Calculated properties

compound; symmetry; case; theory; remark; result
CoF2(110); -; reaction Co* + F* + CH4(g) → Co(CH3)* + HF(g) at a top Co atom (originally bonded to 5 F), 1.25 nm² cell; RPBE//r2SCAN+rVV10; "not checked against measurements; its electronic state is in doubt"; reaction energy of the ligand uptake step 2.10 eV
amorphous phase of In-Ga-Zn-O with 1:1:2 cation stoichiometry; -; "Zn atom (bonded to 3 O and 1 H; to 4 O without the defect; 1.66 Å from the defect) at an O vacancy holding one H (charge -1; as H on metal; the missing O was bonded to 1 In, 1 Ga and 2 Zn; nearest metals In at 2.0 Å, Zn at 2.0 Å, Zn at 2.1 Å, Ga at 2.2 Å and Zn at 3.4 Å)"; r2SCAN; "such values missed their lab check; a learned potential made the glass; metals trap two of the electrons, and in HSE06 such forms are almost never as stable as charge +1"; "zinc-67 quadrupolar coupling C_Q -20.0 MHz; quadrupole asymmetry parameter η 0.88"
reaction Mo(PhEt)2* → Mo(PhEt)* + PhEt* on Mo(321) precovered with 7.8 H per nm²; -; 1.67 nm² cell, PhEt: ethylbenzene; harmonic transition-state theory on rev-vdW-DF2; "this method missed its lab check on clean surfaces' barriers; any barrier to entering the layer is left out; DFT didn't follow the whole path; may be too fast, as any rise to the separated fragments isn't counted"; log10 γ (reaction probability per gas-phase collision with the surface, no blocking by the layer, 300 °C) 0.0
the reaction TiBr4* → TiBr3* + Br* on Al-terminated γ-TiAl(110) precovered with 6.6 C2H5 per nm²; -; 1.37 nm² cell; rev-vdW-DF2; "this method missed its lab check on clean surfaces' barriers; the barrier may be too high, as the path starts above the reactants' lowest state; the surface itself rearranges; the layer rearranges into a higher form than its reference, and a lower one may exist; may include a further rebuilding of the surface"; transition-state level on the energy profile, with the gas-phase reactant as zero 1.47 eV
amorphous In-Zn-O with In:Zn = 1:2; -; "Zn atom (bonded to 5 O; to 4 O without the defect; 3.15 Å from the defect) at an O vacancy (charge +2; the missing O was bonded to 1 In and 3 Zn; nearest metals Zn at 2.0 Å, Zn at 2.1 Å, Zn at 2.5 Å, In at 2.8 Å and In at 2.9 Å)"; r2SCAN; "not checked against measurements; a learned potential made the glass; includes a lasting rearrangement of the glass; without the cell's charged background, about 0.2 eV higher per unit of positive charge; with the core hole its sign may differ"; "initial-state Zn 1s core-level shift (CLS) from the mean Zn binding energy in the defect-free film -0.21 eV; Zn 1s BE shift (initial state only, same atom, defective minus pristine) -0.28 eV"
a 2-atom Mg cluster on θ-TaN(0001), with a full layer of NH in the places of the next N; -; lowest form found, unreacted with the surface; r2SCAN+rVV10; "this method missed its lab check; the program warned about an electronic state; the slab's magnetism may be an artefact; an idealized termination"; "energy gain per atom on clustering of isolated adatoms (positive if clustering is favorable) -0.05 eV; energy required to detach a single atom from the cluster onto the bare surface as an isolated adatom -0.09 eV; energy per atom above the bulk-metal reference -0.14 eV; Eb = (E_slab + n E_atom − E_cluster/slab)/n 1.95 eV"
amorphous Ga-Zn-O with Ga:Zn = 5:1; -; O atom (neighbours Ga at 1.83 Å (which has 4 O), Ga at 1.88 Å (5 O), Zn at 2.04 Å (5 O), Ga at 2.13 Å (5 O)), defect-free, melt-quenched sample 6; LAK ΔSCF on r2SCAN geometries; "not checked against measurements; a learned potential made the glass"; O 1s chemical shift in binding energy, referenced to the average of all O sites in the defect-free film -0.06 eV
H-passivated Si(100)-(2×1), each dimer atom bonded to one H; -; reaction Si-H* + Sb(NMe2)3 → Si-Sb(NMe2)2* + HNMe2 (ligand exchange on a hydrogen-ended surface), 1.18 nm² supercell; rev-vdW-DF2//r2SCAN+rVV10; "not checked against measurements; includes a rearrangement after desorption"; overall activation energy, largest rise from any state to a later one, with desorption included 0.45 eV
reaction Ni(EtCp)2(g) + 14 H2O2(g) → Ni(s) + 14 CO2(g) + 23 H2(g); -; -; ωB97M-V with measured sublimation enthalpies; this method missed its lab check; ΔHr at 298 K -38.49 eV
polar orthorhombic (Pca21) Hf0.5Zr0.5O2 with N on 1.56% of the anion sites and F on 1.56% of the anion sites; -; stress-free, one quasi-random Hf16Zr16O62NF cell; HSE06 on r2SCAN+rVV10 geometries; not checked against measurements; calculated band gap (counting any defect levels) 5.33 eV
gaseous GeI2; -; name: diiodogermylene; binary-encounter-Bethe (BEB) theory on Hartree-Fock orbitals with an ωB97M-V threshold; this method missed its lab check; maximum total electron ionization cross section σ_max 14.4 Å²
hydroxylated α-Al2O3 (0001) slab with 15.3 bridging OH per square nanometre; -; recoil ejection of Al from the surface, single trajectory, Al bonded to 6 O atoms of the slab and 1.76 Å lower than the highest atom, given 8.111 eV of kinetic energy along the outward normal, 1.37 nm² supercell, T = 0 K; r2SCAN molecular dynamics; may be off, as the trajectory didn't conserve energy well; "θ of ejected Al(OH)3 (from the normal, on clearing the surface) 15 degrees; E∥ of Al(OH)3 as it clears the surface 0.04 eV; internal kinetic energy E_kin,int of Al(OH)3 on clearing the surface 0.68 eV; kinetic energy of the substrate when the Al(OH)3 group clears the surface 1.71 eV; largest slab-atom displacement at the moment the ejected Al(OH)3 comes clear 1.27 Å"
amorphous Al2O3 on the (-201) surface of β-Ga2O3; -; "O atom (bonded to 3 Ga at 1.88 to 1.91 Å; 2.7 Å from the defect's centre; 1.0 Å into the β-Ga2O3 from the interface) at interstitial H (charge -1; 1.1 Å into the amorphous Al2O3 from the interface) in a stack"; r2SCAN ΔSCF on HSE06 geometries; "atoms' shifts narrowly missed their lab check; one small model of the interface; the glass has partly ordered"; XPS binding-energy shift of O 1s from the same atom's defect-free value -0.64 eV
amorphous Ga-Zn-O with Ga:Zn = 1:5; -; "O atom (bonded to 4 Zn; 3.87 Å from the defect) at interstitial H (charge +1; as a hydroxyl; nearest metals Zn at 2.5 Å, Ga at 2.5 Å, Zn at 2.5 Å, Zn at 2.6 Å and Zn at 2.7 Å)"; r2SCAN; "such values missed their lab check; a learned potential made the glass"; "C_Q(¹⁷O) -2.02 MHz; quadrupole asymmetry parameter η 0.84"
wurtzite AlN; P63mc; Cr on Al's site, charge 0, spin 3/2, about Cs symmetry, nucleus: Al with 4 N at 1.88 to 1.90 Å, 3.13 Å from the atom with the most spin, mean of 2 alike; r2SCAN on HSE06 geometries; the isotropic part lacks core polarization; "a_iso(²⁷Al) 9.90 MHz; ²⁷Al anisotropic hyperfine constant b (A∥ = a + 2b) 0.78 MHz"
amorphous-state AlOF; -; ligand transfer F* + Al(C2H5)3 → C2H5* + AlF(C2H5)2, which hands C2H5 to a top Al atom (originally bonded to 4 F and 2 O), 1.39 nm² supercell; ωB97M-V//r2SCAN+rVV10; "not checked against measurements; one site of one small amorphous model; the starting site has a lower form"; "initial-state adsorption energy E_ads (negative values indicate binding) -1.43 eV; ΔEr from isolated reactants to desorbed products 0.14 eV; reaction energy to the adsorbed products, referenced to the separated reactants, excluding desorption -1.44 eV; E_des(product) 1.58 eV"
reaction Hf(N(CH3)2)Cp(NH)* → Hf(HN(CH3)2)CpN* on Hf/N-terminated HfN(100); -; -; harmonic transition-state theory on r2SCAN+rVV10//rev-vdW-DF2; the same calculation in rev-vdW-DF2 missed its lab check on barriers; "log10 of the forward rate coefficient in s⁻¹ at 200 °C -15.7; log10 of the forward rate coefficient in s⁻¹ at 300 °C -10.6; log10 of the forward rate coefficient in s⁻¹ at 400 °C -6.9; base-10 logarithm of the reverse reaction rate constant in s⁻¹ at 300 °C 8.8"
cubic diamond (C); -; Co_C defect, charge 0, spin 1/2, about C2v symmetry, nucleus: C with 4 C at 1.51 to 1.55 Å, 2.62 Å from the atom with the most spin, mean of 4 alike; r2SCAN on HSE06 geometries; in a test radical the isotropic part was over 25% off the all-electron value; "A_iso(¹³C) 11.6 MHz; dipolar ¹³C hyperfine coupling constant T (A∥ = a_iso + 2T) 1.64 MHz"
defect-free single crystal of face-centered cubic Cu; -; tensile test along the (551) normal at 0 K with fixed in-plane lattice parameters and no shear, slip prevented by using the smallest cell, tension taken as positive; r2SCAN; -; "axial stress at an applied strain of 30% 21.9 GPa; axial stress at an applied strain of 33% 21.9 GPa; axial stress at an applied strain of 36% 21.8 GPa"
amorphous In-Ga-Zn oxide (In:Ga:Zn = 1:4:1); -; "O atom (bonded to 1 In and 2 Ga; 2.94 Å from the defect) at an O vacancy (charge 0; the missing O was bonded to 2 Ga and 1 Zn; nearest metals Ga at 1.6 Å, Zn at 1.7 Å, Ga at 2.2 Å, Ga at 2.6 Å and In at 3.3 Å)"; HSE06 on r2SCAN geometries; "such values missed their lab check; a learned potential made the glass"; C_Q(¹⁷O) 6.32 MHz
amorphous In-Zn-O with In:Zn = 2:1; -; O atom (bonded to 3 In and 1 Zn at 2.07 to 2.19 Å), defect-free, melt-quenched sample 6; LAK on r2SCAN geometries; "such values missed their lab check; a learned potential made the glass"; C_Q(¹⁷O) 1.96 MHz
interstitial O near the interface of amorphous HfO2 on amorphous SiO2; -; 1.3 Å into the amorphous HfO2 from interface 1, bonded to 3 Hf at charge +1, bonded to 1 Hf + 1 Si at charge -2; HSE06; "one site in one model; its depth differs with its charge"; "net spin magnetic moment in charge state -2 0.00 μ_B; d(O–Si), shortest bond of the O atom, q = -2 1.663 Å; IAO charge of the O atom, charge state -2 -0.81 e"
Ge(100)-(2×1) with one SH and one H coadsorbed on each dimer in a non-alternating arrangement along the row; -; "O atom (in ClMoO2; bonded to Mo; one of 2 alike) of the adsorbed product of the step S-H* + MoO2Cl2 → S-MoO2Cl* + HCl, coverage 0.78 × 10¹⁴ cm⁻²"; r2SCAN ΔSCF on r2SCAN+rVV10 geometries; "not checked against measurements; the product may have lower forms; less sure, as electrons probably drifted into a level that the hole pulls down"; "O 1s XPS chemical shift referenced to the O atom bonded to Mo in the free MoO2Cl2 molecule -2.85 eV; final-state relaxation contribution to the O 1s chemical shift from oxygen bonded to molybdenum in the free MoO2Cl2 molecule -2.33 eV"
gaseous formic acid (HCOOH); -; C atom (bonded to H and 2 O), isolated gas-phase molecule; CCSD(T) with a fixed core hole on r2SCAN+rVV10 geometries; -; ΔBE(C 1s) vs. gas-phase CH4 (reference C bonded to 4 H) 4.99 eV
GaN; -; V_Ga–Sc_Ga complex, charge -2, spin 1/2, about C1 symmetry, nucleus: N with 3 Ga at 1.92 to 1.93 Å, with the most spin; HSE06; -; p-projected spin magnetization within the atom's PAW sphere 0.544 electrons
Nb at the Mo(110)/Ti(0001) coincidence interface; -; area per solute 1.05 nm², surface cell ratio 15:14, relative rotation 0.4°, residual Ti strain 1.4% / -0.6%; RPBE; "the same calculation in r2SCAN missed its lab check; an idealized interface, with no sites tried inside the Ti; the partner has distorted; may depend strongly on the coverage; the host has moments that may be an artifact"; change in ideal work of separation per segregant atom, Rice-Wang thermodynamic model, segregant on the Ti fracture surface (negative if embrittling) 1.60 eV
amorphous In-Ga-O with In:Ga = 2:1; -; "In atom (with a share of the trapped electrons; neighbours O at 2.05, 2.13, 2.14 and 2.35 Å; nearest metal Ga at 3.27 Å; 1.92 Å from the defect) at an O vacancy (charge 0; the missing O was bonded to 2 In and 1 Ga; nearest metals In at 1.9 Å, In at 2.1 Å, Ga at 2.2 Å, In at 3.6 Å and In at 3.6 Å)"; LAK on r2SCAN geometries; "such values missed their lab check, which had only other elements; a learned potential made the glass; it may ionize in a larger cell"; "quadrupole coupling constant C_Q of ¹¹⁵In -107 MHz; quadrupole asymmetry parameter η 0.30"
β-Si3N4(0001) with 6.0 NH2 and 6.0 NH per nm²; -; band of the antisymmetric N-H stretch of weakly hydrogen-bonded NH2 bonded to Hf and Si (one mode per cell) at the reacting site before the step N-Hf(NH2)(NMe2)2* + NH3 → N-Hf(NH2)2(NMe2)* + HNMe2 (earlier: Hf(NMe2)4 binds at N-H and loses NMe2 as HNMe2, then NH3 replaces the grafted group's NMe2 with NH2, releasing HNMe2), 1.5 nm² cell; r2SCAN+rVV10; not checked against measurements; IR intensity per cell from the dynamic dipole normal to the surface 0.3 km/mol
the reaction C2* → 2 C* on Al-terminated D023-ZrAl3(110); -; -; rev-vdW-DF2; -; "r‡(C–C), breaking bond 2.37 Å; abs(ν_imag) at the TS, rigid slab 372 cm-1; q_ads(TS), net Bader charge -4.36 e; ΔE_ZPE‡ for the forward reaction -0.06 eV"
(101)-oriented α-cristobalite SiO2 with surface concentrations of 2.4 × 10¹⁴ OSi(CH3)3/cm² and 2.4 × 10¹⁴ OH/cm²; -; "O atom (in O2S; bonded to S, and to Si of the surface) of reacted SO2 (turned into CH3O2S (with CH3 from the slab, on Si)), coverage 0.61 × 10¹⁴ cm⁻²"; HSE06 ΔSCF on r2SCAN+rVV10 geometries; "its lab check passed, but had no case like this; one of several forms of this termination; other products may be lower"; "BE(O 1s) relative to E_vac of the surface prior to adsorption (single-line experimental calibration) 536.98 eV; ΔBE(O 1s) vs. the substrate peak -0.25 eV"
aqueous HO2⁻ etch step that breaks the Hf-O bond of the HfO2 model cluster Hf(OH)3-OHf(OH)3 but not the etchant's O-O bond; -; explicit solvation by 3 further H2O, 1 mol dm⁻³ etchant, mechanism in which the metal first coordinates the new ligand; PBE0-D3(BJ)/SMD//B3LYP-D4; "this method missed its lab check; the change with temperature is unreliable; the metal has fewer neighbors than in many solids, so may react far more easily than its film; the metal may hold too few waters; ωB97M-V's barriers on metals are below measured ones; forms with a further bridge, which can be much lower, were left out"; log10 of the per-bond transition state theory rate in s⁻¹ at 80 °C in 1 M etchant 7.4
H3O⁺-mediated Zr–O bond hydrolysis in ZrF3–OZr(OH)3 (ZrO2 cluster model) in aqueous solution; -; explicit solvation by 3 extra waters, 1 molar etchant, hydrolytic mechanism; r2SCAN-D4/SMD//B3LYP-D4; "this method missed its lab check; the change with temperature is unreliable; the metal has fewer neighbors than in many solids, so may react far more easily than its film; the metal may hold too few waters; ωB97M-V's barriers on metals are below measured ones; forms with a further bridge, which can be much lower, were left out"; "log10 of the per-bond transition state theory rate in s⁻¹ at 80 °C in 1 M etchant 4.5; log10 of the per-bond transition state theory rate in s⁻¹ at 160 °C in 1 M etchant 6.1"